Simulation summary

Calculations on antiperovskite HgMn3N with r2SCAN yield a stabilisation energy of non-collinear magnetic order with respect to the lowest-energy collinear order of 37.1 meV per magnetic atom, a frozen-geometry noncollinear (NCL) energy gain of 38.6 meV per magnetic atom, an energy gain of the lowest magnetic state found (collinear or noncollinear) over the trial's own order of 37.1 meV per magnetic atom, a relative spin angle θ for the closest neighbors that are not collinear of 108 degrees, a net magnetisation per magnetic atom with non-collinear spins allowed of 1.25 μB and a magnetization allowing for noncollinear spins of 0.64 T.
Calculations on AlIr2Mn (P4/mmm) with r2SCAN yield a stabilisation energy of non-collinear magnetic order with respect to the lowest-energy collinear order of 6.5 meV per magnetic atom, a frozen-geometry noncollinear (NCL) energy gain of 6.6 meV per magnetic atom, a stabilisation energy of non-coplanar magnetic order with respect to the lowest-energy planar or collinear order of 0.0 meV per magnetic atom, an energy gain of the lowest magnetic state found (collinear or noncollinear) over the trial's own order of 6.5 meV per magnetic atom, a relative spin angle θ for the closest neighbors that are not collinear of 72 degrees and a net magnetisation per magnetic atom with non-collinear spins allowed of 0.00 μB.
Calculations on Cr3FeS6 (P-1) with r2SCAN yield a stabilisation energy of non-collinear magnetic order with respect to the lowest-energy collinear order of 0.0 meV per magnetic atom, a frozen-geometry noncollinear (NCL) energy gain of 0.0 meV per magnetic atom, a stabilisation energy of non-coplanar magnetic order with respect to the lowest-energy planar or collinear order of 0.0 meV per magnetic atom, an energy gain of the lowest magnetic state found (collinear or noncollinear) over the trial's own order of 0.0 meV per magnetic atom, a net magnetisation per magnetic atom with non-collinear spins allowed of 1.00 μB and a magnetization allowing for noncollinear spins of 0.26 T.